Compound  Space group  Functional  Result  measured
Na2Ga3  I4/mmm  r²SCAN+rVV10  magnetic moment 0.00 μB per atom  -
rocksalt BaS  Fm-3m  r²SCAN+rVV10  formation enthalpy -2.45 eV atom⁻¹  formation enthalpy -465 kJ/mol (293 K)
W4Ga  R-3m  r²SCAN  V/N 15.6 Å³ per atom  -
CaFe2Co2B4  P-4  r²SCAN  density 5.63 g cm⁻³; decomposition energy (negative if stable) 67 meV atom⁻¹; atomization energy per atom 5.36 eV atom⁻¹; density of states at the Fermi energy 0.47 per eV per atom  -